DFT results

Within B2GP-PLYP-D3(BJ)//ωB97X-D3(BJ), the gas-phase dissociation ZnCl(hmds) → ZnCl + hmds (hmds: bis(trimethylsilyl)amido) (remark: not checked against measurements) is found to have a bond dissociation energy D_0 of 4.05 eV.
Within r2SCAN, O vacancy near the amorphous Al₂O₃/amorphous InGaZn₄O₇ interface (6.4 Å into the amorphous InGaZn4O7 from interface 1, total charge 0, reaction: the O vacancy + H2 → 2 H on its cations) (remark: one path at one site in one model; not checked against measurements) is found to have an ETS − EIS of 0.93 eV, a back-reaction barrier, Eb,rev of 1.21 eV and an energy difference between final and initial states, E_f − Ei of -0.28 eV.
Within PBEsol ΔSCF on r2SCAN geometries, N on C's site next to a vacancy of C in 4H-SiC [P63mc] (4H polytype, charge +1, on the C site with 4 Si at 1.89 Å and the C site with 4 Si at 1.88 to 1.90 Å, atom: N with 4 Si at 1.88 to 1.90 Å, part of the defect) (remark: such values missed their lab check) is found to have a N 1s BE shift referenced to the nitrogen-on-carbon defect with charge +1 of -0.21 eV.
Within ωB97M-V//ωB97X-D3(BJ), the gas-phase dissociation CoCp(C2H4)2 → CoCp(C2H4) + C2H4 (remark: not checked against measurements; the double hybrid and the other functionals disagree) is found to have a bond dissociation energy D_0 of 0.41 eV.
wurtzite AlN with 33.3% Gd on the cation sublattice ((0001) film, +1% epitaxial strain, one Al₃₂Gd₁₆N₄₈ SQS supercell) was studied in LDA (remark: the same calculation in r2SCAN+rVV10 missed its lab check), where its ion-clamped dielectric constant perpendicular to c equals 5.91 and its ion-clamped dielectric constant parallel to c equals 5.95.
Within PBE0-D3(BJ)/SMD//B3LYP-D4, the aqueous-phase reaction of HF₂⁻ and NH₄⁺ with the silicon cluster model Si(SiH₃)F₂-SiH₃ that breaks the Si–Si bond (associative route in 1 M pre-associated etchant with 3 extra explicit solvent waters) (remark: this method missed its lab check; in ωB97M-V/SMD it lies below a neighboring minimum, so is no barrier from that side) is found to have a ΔG‡ of TS4 measured from the separated reactants at 25 °C (step with 2 H transfers) of 38.1 kJ/mol.
Within LC-ωPBE-D3(BJ)/SMD//B3LYP-D4, the reaction in which H₂PO₄⁻ cleaves the Ti–N bond of Ti(OH)₃-NHTi(OH)₃, a model fragment of an oxidised titanium nitride surface, in an aqueous medium (microsolvated by 3 extra waters, 1 mol/L etchant, metal binds the entering ligand first) (remark: this method missed its lab check; includes the metal's uptake of water; the metal may hold too few waters; forms with a further bridge, which can be much lower, were left out) is found to have a reactant-complex free energy at 25 °C, referenced to the free reactants of -7.1 kJ/mol, a Gibbs free energy change at 25 °C from the separated reactants to transition state 1 (Ti-O bond-forming step) of -7.8 kJ/mol, a Gibbs free energy of the intermediate (bond intact, new non-water ligand on the metal) relative to the separated reactants at 25 °C of -60.3 kJ/mol, a ΔG of TS2 vs. separated reactants (Ti–N cleavage, 25 °C) of -20.2 kJ/mol and a Gibbs energy ΔG of the post-reactive complex relative to the reactants at infinite separation (25 °C) of -84.5 kJ/mol.
An H atom (neighbours Zn at 1.63 Å (which has 3 O), Zn at 1.76 Å (4 O); nearest O at 2.37 and 2.42 Å) at interstitial H (charge 0; as H on metal; nearest metals Zn at 1.6 Å, Zn at 1.8 Å, Zn at 2.4 Å, Zn at 3.2 Å and Zn at 3.3 Å) in amorphous In-Ga-Zn-O (In:Ga:Zn = 5:1:6) was studied in LAK on r2SCAN geometries (remark: a learned potential made the glass; the structure isn't a minimum in HSE06; this form is never the stable one in HSE06), where its isotropic hyperfine coupling a_iso(¹H) equals 293 MHz, its ¹H HFCC (smallest-magnitude principal component) equals 291 MHz, its ¹H HFCC (intermediate-magnitude principal component) equals 293 MHz and its largest-magnitude principal value of the ¹H hyperfine tensor equals 295 MHz.
Within HSE06, interstitial Pt in alpha-quartz SiO2 [P3221] (net spin 0 μB at charge +2 and 1 μB at charge +1) (remark: such barriers missed their lab check, and real ones can be far lower) is found to have a hole capture barrier Eb (classical, CCD, initial charge state q = +1) of 0.08 eV and an activation barrier for capture of a hole at charge +1, Marcus model of 0.01 eV.
Within a collision-limit estimate on r2SCAN-D4//PBE0-D3(BJ), the gas-phase reaction TaF4(OH) → TaF3(OH) + F (remark: not checked against measurements) is found to have a log10 of an upper bound on the high-pressure rate constant in s⁻¹ at 200 °C of -47.2, a log10 of an upper bound on the high-pressure rate constant in s⁻¹ at 300 °C of -35.9 and a log10 of an upper bound on the high-pressure rate constant in s⁻¹ at 400 °C of -27.9.
Within ωB97M-V//ωB97X-D3(BJ), the gas-phase dissociative ionization e⁻ + Cu(OH)(Me-amd) → Cu(Me-amd) + OH⁺ + 2 e⁻ (Me-amd: N,N'-dimethylacetamidinato) (remark: not checked against measurements; the double hybrid and the other functionals disagree) is found to have a thermodynamic threshold (T = 0 K) of 16.14 eV.
regular Si-Si bond near the SiO₂/Si(001) interface (0.2 Å into the amorphous SiO2 from interface 2, total charge 0, reaction: Si-Si + H2 → Si-H + H-Si) was studied in HSE06 (remark: one path at one site in one model; not checked against measurements), where its energy difference between final and initial states, E_f − Ei equals 0.28 eV.
Within optB88-vdW//rev-vdW-DF2, CH₃CH(CH₂)CH₃ transfer from Al(CH₃CH(CH₂)CH₃)3F* to the Al/Rh-terminated RhAl(110) surface to give Al(CH₃CH(CH₂)CH₃)2F* and CH₃CH(CH₂)CH₃* (remark: the same calculation in rev-vdW-DF2 missed its lab check) is found to have an intrinsic activation energy of the surface step, from the adsorbed reactant of 0.73 eV.
A Zn atom (bonded to 5 O; to 4 O without the defect; 2.32 Å from the defect) at interstitial H (charge +1; as a hydroxyl; nearest metals Zn at 2.3 Å, Ga at 2.5 Å, In at 2.7 Å, Zn at 2.8 Å and Ga at 3.0 Å) in amorphous In-Ga-Zn-O (In:Ga:Zn = 1:2:1) was studied in HSE06 on r2SCAN geometries (remark: such values missed their lab check; a learned potential made the glass; includes a lasting rearrangement of the glass; the sign means little, as η is near 1), where its ⁶⁷Zn NMR quadrupolar coupling parameter C_Q equals -22.8 MHz.
aqueous-phase Si–F scission of Si(OH)₃-F by the OH⁻ ion (3 additional explicit water molecules, 1 M etchant, associative mechanism) was studied in DLPNO-CCSD(T)/CBS//B3LYP-D4 plus ωB97M-V/SMD solvation (remark: this method missed its lab check; the change with temperature is unreliable), where its log10(k_Eyring/s⁻¹) per bond at 80 °C with 1 mol/L etchant equals 4.8.
Within r2SCAN-D4//ωB97X-D3(BJ), the gas-phase dissociative ionization e⁻ + Ru(chd)(CO) → Ru(CO) + chd⁺ + 2 e⁻ (chd: 1,3-cyclohexadiene) (remark: not checked against measurements) is found to have a thermodynamic threshold (T = 0 K) of 10.43 eV.
Within r2SCAN with HSE06 band edges + a polaron self-interaction correction, interstitial F in bixbyite In2O3 [Ia-3] (in the growth that favours it most, with chemical potentials relative to the elements of -2.84 eV for F) (remark: a lower state may be missing; not checked against measurements) is found to have a formation energy (charge 0, Fermi level at VBM) of 2.38 eV.
The reaction Hf(NMe2)4 → HfC8H24N4(H)* (in which the surface's O-H bond parts, with what it took from the surface in brackets; Hf(NMe2)4 = tetrakis(dimethylamido)hafnium) at a full inhibitor layer of trimethoxy(propyl)silane (bound by Si(nPr)(OMe)3 + H* → SiC5H13O2* + CH4O; 2.5 per nm²) on a-HfO₂ slab with 6.7 surface OH per nm² (supercell area 1.19 nm², p_gas = 10 Pa) was studied in transition-state theory on r2SCAN+rVV10 (remark: not checked against measurements; an unconfirmed saddle; one patch of a glass that a learned potential made; the product can fall back, so it assumes a further step that takes 1 s; with estimated vibrations), where its lg(r_net / s⁻¹) per site, competing pathways excluded, T = 150 °C equals -21.9, its lg(r_net / s⁻¹) per site, competing pathways excluded, T = 250 °C equals -21.7 and its lg(r_net / s⁻¹) per site, competing pathways excluded, T = 350 °C equals -21.6.
Within HSE06 on r2SCAN geometries, a Zn atom (bonded to 4 O at 1.95 to 1.98 Å) in amorphous In-Zn mixed oxide with a molar In-to-Zn ratio of 1:2 (defect-free, melt-quenched sample 2) (remark: such values missed their lab check; a learned potential made the glass) is found to have a ⁶⁷Zn NMR quadrupolar coupling parameter C_Q of 30.5 MHz.
Within r2SCAN, Ru(Ga) in GaAs (total spin moment of 0 μB in the +1 charge state and 1 μB in the 0 charge state) (remark: such values missed their lab check) is found to have an emission FWHM at 0 K for electron capture in charge state +1 of 0.11 eV and a photoluminescence linewidth at 0 K for recombination of a valence-band hole with the defect in charge state 0 of 0.11 eV.
Si₂H₆ on W(110) was studied in rev-vdW-DF2 (remark: an adsorbate has partly split), where its minimum adsorbate–surface Si–W distance equals 2.49 angstrom, its minimum adsorbate–surface H–W distance equals 1.82 angstrom, its length of the longest Si-H bond within the adsorbed species equals 1.78 angstrom and its Si-Si bond length of the adsorbed species equals 2.92 angstrom.
scission of HCN* into CH* and N* on γ-TiAl(110) terminated by Al was studied in optB88-vdW//rev-vdW-DF2 (remark: the same calculation in rev-vdW-DF2 missed its lab check), where its intrinsic activation energy of the surface step, from the adsorbed reactant equals 0.57 eV and its TS energy vs. gas-phase reactant equals -1.96 eV.
RhO adsorbed on Rh(111) was studied in r2SCAN+rVV10//rev-vdW-DF2 (remark: the same calculation in rev-vdW-DF2 missed its lab check; the slab's lower magnetic state isn't used), where its formation energy relative to Rh(s), H₂O(g) and H₂(g) equals 2.07 eV.
Within rev-vdW-DF2 on r2SCAN+rVV10 geometries, the reaction Si-Si + H2 → Si-H + H-Si of one molecule with one Si-Si bond in hydrogenated amorphous silicon, with 10% H (modelled as H12Si108) (at one 2.44 Å bond picked as typical, with the attacked Si bonded to 4 Si, and the leaving Si to 4 Si at angles of 99°, 107° and 132° to the bond) (remark: barely checked against measurements; a learned potential made the glass; other bonds change too; some cells of the glass have a lower form; probably about 0.2 eV too low, to judge by coupled cluster on molecules; the highest of 4 saddles) is found to have a transition-state energy relative to the gas-phase molecule and pristine glass of 2.14 eV.